First-principles data

r2SCAN gives orthorhombic Ni2PtAg5 (Cmmm) a ΔH_f of 0.18 eV per atom.
HISS gives a neutral Va_Sc center in tetragonal ScHf2Pt2 (P4/mbm) (30-atom cell) an average DOS within approximately ±0.4 eV of the Fermi level of 0.564 states/eV per atom.
LDA gives MgGeN2 (I-42d) an average volume per atom of 11.5 Å³ per atom.
r2SCAN predicts that a neutral Kr_i center in tetragonal Mg3Zr (P4/mmm) (48-atom cell) has a greatest distance moved by any host atom of 1.315 Å.
r2SCAN+SOC predicts that monoclinic Ta8Nb2C7S (C2/m) (middle pair) (remark: doubtful: it includes the strain energy of another functional's geometry) has a pair binding energy (negative = bound) of 0.118 eV.
HSE06 gives a (100)-oriented orthorhombic Ba2MgAsSb surface (Cmc2_1) (4.7 Å film) a theoretical energy gap of 1.45 eV.
PET-OMat-S (machine-learned potential) predicts that a neutral Se_P center in cubic copper selenophosphate (P-43m) (32-atom cell, from the pure elements) has an E_form of 0.60 eV.
MS-PBEl predicts that tetragonal Ag2CdSiTe4 (I-42m) (remark: doubtful: it includes the strain energy of another functional's geometry) has a ΔH_f of -0.17 eV per atom.
PET-OMat-S (machine-learned potential) predicts that orthorhombic TaPd3 (Pmmn) has an incompressibility of 209 GPa.
r2SCAN gives a (110)-oriented tetragonal Hf2VZn surface (P4/mmm) (16.2 Å film) a magnetic moment per atom of 0.62 Bohr magnetons per atom.
Experiment gives MoO3 (Pnma) a band gap of 2.9 eV. HSE06 gives orthorhombic molybdic oxide (Pnna) a theoretical width of the largest electronic gap close to E_F of 3.087 eV and a theoretical energy separation between the highest filled and lowest empty states of 3.087 eV.
MS-PBEl gives trigonal YScSe2 (P-3m1) an average volume per atom of 22.7 Å³ per atom.
LDA predicts that a Sb_Se center (next to 3 Zr) in trigonal ZrPtSe2Te2 (P3m1) (1 in 8) has an average DOS within approximately ±0.4 eV of the Fermi level of 0.251 states/eV per atom.
HSE06 predicts that orthorhombic Ti2MoC2N (Imm2) has an average DOS within approximately ±0.4 eV of the Fermi level of 0.265 states/eV per atom.
PBEsol gives a neutral H vacancy (12-fold site) in Ca4Mg3H14 (P-62m) (63-atom cell, from the pure elements) an E_form of 1.27 eV.
GAM gives monoclinic RbLiCd3O4 (Cm) (remark: doubtful: it includes the strain energy of another functional's geometry) a ΔH_f of -1.02 eV per atom.